## WMo (No. 65)
PET-OMAD-S (machine-learned potential) results
isotropic shear modulus μ (Hill approximation): 106.3 GPa
Young's modulus E in the Hill approximation: 282.8 GPa
ν (Hill average): 0.331
polycrystalline longitudinal sound velocity: 5.298 km s⁻¹
polycrystalline transverse sound velocity: 2.666 km s⁻¹
elastic Debye temperature θD: 356.7 K

## Mg3AlB8 (No. 191)
PET-OMAD-S (machine-learned potential) results
isotropic shear modulus μ (Hill approximation): 122.7 GPa
Young's modulus E in the Hill approximation: 292.1 GPa
stiffness matrix element C11: 472.5 GPa
stiffness matrix element C12: 60.88 GPa
stiffness matrix element C13: 9.31 GPa
stiffness matrix element C33: 340.5 GPa

## Na2H4O2BrI (No. 25)
MACE-MPA-0 (machine-learned potential) results
isotropic shear modulus μ (Hill approximation): 9.23 GPa
Young's modulus E in the Hill approximation: 23.89 GPa
maximum zone-centre vibrational frequency of the computational cell: 3417 cm⁻¹
ν (Hill average): 0.295
polycrystalline longitudinal sound velocity: 3.481 km s⁻¹
polycrystalline transverse sound velocity: 1.878 km s⁻¹

## Na2CdZn3AlGaO8 (No. 1)
r2SCAN results
isotropic shear modulus μ (Hill approximation): 37.19 GPa
Young's modulus E in the Hill approximation: 100.6 GPa
ν (Hill average): 0.352
polycrystalline longitudinal sound velocity: 5.856 km s⁻¹
polycrystalline transverse sound velocity: 2.799 km s⁻¹

## TiW2MoSi8 (Pmmm)
PET-OMat-S (machine-learned potential) results
isotropic shear modulus μ (Hill approximation): 145.5 GPa
Young's modulus E in the Hill approximation: 346.8 GPa
ν (Hill average): 0.192
polycrystalline longitudinal sound velocity: 7.176 km s⁻¹
polycrystalline transverse sound velocity: 4.432 km s⁻¹
elastic Debye temperature θD: 607.5 K

## CsRb2MgBr5 (Immm)
PET-MAD-S 1.6+D3(BJ) (machine-learned potential) results
isotropic shear modulus μ (Hill approximation): 8.24 GPa
Young's modulus E in the Hill approximation: 21.33 GPa
ν (Hill average): 0.295
polycrystalline longitudinal sound velocity: 2.767 km s⁻¹
polycrystalline transverse sound velocity: 1.492 km s⁻¹
elastic Debye temperature θD: 149.8 K

## ZrTiCu2Si4 (P4mm)
PET-OMAD-S (machine-learned potential) results
isotropic shear modulus μ (Hill approximation): 82.08 GPa
Young's modulus E in the Hill approximation: 203.4 GPa
stiffness matrix element C11: 218.4 GPa
stiffness matrix element C12: 102.2 GPa
stiffness matrix element C13: 88.95 GPa
stiffness matrix element C33: 180.6 GPa

## K3Pr2YS6 (No. 12)
PET-OMat-S (machine-learned potential) results
isotropic shear modulus μ (Hill approximation): 25.17 GPa
Young's modulus E in the Hill approximation: 62.29 GPa
maximum zone-centre vibrational frequency of the computational cell: 253.9 cm⁻¹
mixing energy relative to KPrS2 and KYS2 in the R-3m structure: 4.231 meV per atom
ν (Hill average): 0.238
polycrystalline longitudinal sound velocity: 4.653 km s⁻¹

## Sc2ZnO4 (No. 160)
PET-OMat-S (machine-learned potential) results
isotropic shear modulus μ (Hill approximation): 58.59 GPa
Young's modulus E in the Hill approximation: 155.3 GPa
stiffness matrix element C11: 251.9 GPa
stiffness matrix element C12: 144.1 GPa
stiffness matrix element C13: 84.82 GPa
stiffness matrix element C33: 222.0 GPa

## Ti4ZnC2P (No. 187)
MACE-MPA-0 (machine-learned potential) results
isotropic shear modulus μ (Hill approximation): 88.93 GPa
Young's modulus E in the Hill approximation: 225.8 GPa
stiffness matrix element C11: 288.1 GPa
stiffness matrix element C12: 109.4 GPa
stiffness matrix element C13: 109.6 GPa
stiffness matrix element C33: 242.0 GPa

## Mg6NPSb2 (Fm-3m)
GAM results
isotropic shear modulus μ (Hill approximation): 39.12 GPa
Young's modulus E in the Hill approximation: 95.80 GPa
stiffness matrix element C11: 114.5 GPa
stiffness matrix element C12: 29.70 GPa
stiffness matrix element C44: 37.09 GPa

## TaNbCo3Ni (R3m)
SevenNet-l3i5 (machine-learned potential) results
isotropic shear modulus μ (Hill approximation): 77.91 GPa
Young's modulus E in the Hill approximation: 210.6 GPa
stiffness matrix element C11: 353.2 GPa
stiffness matrix element C12: 184.2 GPa
stiffness matrix element C13: 173.4 GPa
stiffness matrix element C33: 362.8 GPa

## SiSe2 (I-42d)
PBEsol results
isotropic shear modulus μ (Hill approximation): 15.30 GPa
Young's modulus E in the Hill approximation: 37.50 GPa
stiffness matrix element C11: 45.47 GPa
stiffness matrix element C12: -1.97 GPa
stiffness matrix element C13: 22.30 GPa

## ZnPdAu6 (I4/mmm)
PET-MAD-S 1.6 (machine-learned potential) results
isotropic shear modulus μ (Hill approximation): 24.14 GPa
Young's modulus E in the Hill approximation: 67.84 GPa
stiffness matrix element C11: 141.2 GPa
stiffness matrix element C12: 113.2 GPa
stiffness matrix element C13: 106.8 GPa
stiffness matrix element C33: 139.8 GPa

## Nb2NiSi2 (No. 127)
PET-OMat-S (machine-learned potential) results
isotropic shear modulus μ (Hill approximation): 89.33 GPa
Young's modulus E in the Hill approximation: 229.9 GPa
stiffness matrix element C11: 261.0 GPa
stiffness matrix element C12: 106.2 GPa
stiffness matrix element C13: 161.8 GPa
stiffness matrix element C33: 244.5 GPa

## Cd2Zn2STe3 (No. 25)
Stillinger-Weber (force field) results
isotropic shear modulus μ (Hill approximation): 22.15 GPa
Young's modulus E in the Hill approximation: 58.15 GPa
ν (Hill average): 0.313
polycrystalline longitudinal sound velocity: 3.816 km s⁻¹
polycrystalline transverse sound velocity: 1.992 km s⁻¹
elastic Debye temperature θD: 216.9 K